- the gas-phase dissociation FeOCl⁻ → FeCl⁻ + O: ωB97M-V//ωB97X-D3(BJ) (remark: not checked against measurements; unsure, as CCSD(T) disagrees) reaction energy for dissociation at 0 K 5.42 eV
- hexagonal GaN, vacancy–B defect pair (V_Ga–B_Ga), charge state -2, total spin 1/2, approximate point group C1: PBEsol on HSE06 geometries combined contribution of all boron atoms to the net spin magnetisation -0.01 electrons, combined contribution of all gallium atoms to the net spin magnetisation 0.01 electrons, combined contribution of all nitrogen atoms to the net spin magnetisation 0.99 electrons
- Cu adatom on Mo(110), no reaction with the surface: r²SCAN+rVV10 (remark: this method missed its lab check) energy required to remove the adatom from the surface to vacuum as a free atom 3.75 eV
- electron-induced loss of a singly charged chlorine cation from gas-phase InHFCl leaving neutral InHF and 2 free electrons: PBE0-D3(BJ)//ωB97X-D3(BJ) (remark: not checked against measurements) thermodynamic threshold energy at 0 K 16.81 eV
- CH₃O-covered Si-terminated tetragonal MoSi₂(112), 1.24 nm² surface supercell: rev-vdW-DF2 (remark: the surface itself rearranges; may be far too high, as forms that rebuild the surface were set aside) Φ at 10.5 adsorbates per nm² 2.91 eV, mean Bader charge per adsorbate at 10.5 per nm² -0.82 e, Φ at 11.3 adsorbates per nm² 2.90 eV, mean Bader charge per adsorbate at 11.3 per nm² -0.82 e, Φ at 12.9 adsorbates per nm² 2.50 eV, mean Bader charge per adsorbate at 12.9 per nm² -0.82 e
- clean Ir(111), C atom (in C2H6In; bonded to 3 H and In; one of 2 alike) of the adsorbed product of the step InMe3 → InMe2* + Me*, coverage = 0.98/nm2: PBEsol ΔSCF on r²SCAN+rVV10 geometries (remark: its lab check passed, but had no case like this; the product may have lower forms) BE(C 1s) relative to the Fermi edge with single-line experimental calibration 282.73 eV
- gas-phase ion-pair formation e⁻ + Si(NMe2)2(OEt) → Si(NMe2)2⁺ + OEt⁻ + e⁻: r²SCAN-D4//ωB97X-D3(BJ) (remark: not checked against measurements) thermodynamic threshold energy at 0 K 8.66 eV
- SiO₂ (amorphous, Si-CH₃ coverage 4.1 nm⁻²), surface C atom (bonded to 3 H, and to O of the adsorbate; 0.5 Å above the adsorbate-free surface's top heavy atom) beside reacted O2 (turned into CH3O2 (with CH3 from the slab, on Si)), coverage = 0.69/nm2: r²SCAN ΔSCF on r²SCAN+rVV10 geometries (remark: its lab check passed, but had no case like this; one small patch, and a learned potential made the glass; other products may be lower) C 1s XPS binding energy referred to the vacuum level of the surface before adsorption and calibrated to a single measured peak 291.83 eV
- a free-standing (010) film of 6 cation layers cut from monoclinic (P21/c) ZrO2, with 1 HF taken up on each face per 27 Å² cell: one-shot HSE06 on r²SCAN+rVV10 orbitals and geometries (remark: this method missed its lab check; sensitive to the arrangement of H; the k-mesh can miss a band edge) mean bulk-based ionization potential (IP) of the top and bottom surfaces 8.57 eV
- ordered Mg₀.₅Zn₀.₅Ag in No. 225: LAK (remark: not checked against measurements) Fermi surface area (both spin channels included) 34.8 Å⁻², Fermi velocity averaged over the Fermi surface 14.5 ×10⁵ m/s, Fermi-level DOS per atom 0.250 states/(eV atom)
- a-Si₃N₄ with an areal density of 4.3 per nm² for NH₂ and 4.3 per nm² for NH, benzotriazole adsorbed, 1.16 nm² surface unit cell: r²SCAN+rVV10 (remark: one patch of a glass that a learned potential made; the slab has a lower form) dipole moment change per cell upon adsorption (positive end outward = positive) -0.10 e Å, vibrational zero-point term in the adsorption energy 0.03 eV, harmonic-limit adsorption entropy at 250 °C, 1 bar -173 J/(mol K)
- an O vacancy with added H near the interface of amorphous Al2O3 on amorphous InGaZnO4, 2.5 Å into the amorphous InGaZnO4 from interface 2: r2SCAN (remark: one site in one model; the passivant doesn't stay bonded at the defect; includes a wider rearrangement of the stack; its depth differs with its charge; not checked against measurements) E_bind (> 0 if bound) relative to interstitial H 4.7 Å into amorphous InGaZnO₄, E_F at CBM (a-InGaZnO₄) 0.30 eV